Within GW (G0W0 from PBEsol), half-Heusler TiCoSb (under biaxial strain of -3% in the (111) plane) is found to have a calculated band gap Eg of 1.37 eV.
Within r²SCAN, tetragonal SbVO₄ in I-4m2, #119 (remark: not the ground state) is found to have a calculated band gap Eg of 0.00 eV.